dipotassium diselenide (KSe) (P63/mmc), in the KTe lattice / optPBE-vdW (remark: without LO-TO splitting) / highest zone-center phonon 228 cm-1
BaBeHSb (P3m1) / PET-OMat-S (machine-learned potential) (remark: without LO-TO splitting) / highest zone-center phonon 1501 cm-1
BrF3Sn2 (Cmcm) / rVV10 (remark: without LO-TO splitting) / highest zone-center phonon 395 cm-1
AsN2SZr4 (P-6m2) / PBEsol (remark: without LO-TO splitting) / highest zone-center phonon 512 cm-1
AlHf2Si2 (Immm) / PBEsol (remark: without LO-TO splitting) / highest zone-center phonon 453 cm-1
Ba2Br6InK (R3) / MACE-MPA-0 (machine-learned potential) (remark: without LO-TO splitting) / highest zone-center phonon 124 cm-1
BaCdO6Se2 (R-3), in the BaSrSe2O6 lattice / PBEsol (remark: without LO-TO splitting) / highest zone-center phonon 743 cm-1
C4V4W (I4/m) / r2SCAN (remark: without LO-TO splitting) / highest zone-center phonon 732 cm-1
ScLaInSn (F-43m) / BEEF-vdW (remark: without LO-TO splitting) / highest zone-center phonon 129 cm-1
Ge4SSe4Sn (R3m), -3% axial strain along [0001] at fixed cross-section / SevenNet-l3i5 (machine-learned potential) (remark: without LO-TO splitting) / highest zone-center phonon 254 cm-1
Co2Ge2Ni (R3m), at 12 GPa / HSE06 (remark: without LO-TO splitting) / highest zone-center phonon 315 cm-1
BiO6PbPt (P312), +2.4% (0001) biaxial strain, out-of-plane dimension fixed / r2SCAN (remark: without LO-TO splitting) / highest zone-center phonon 546 cm-1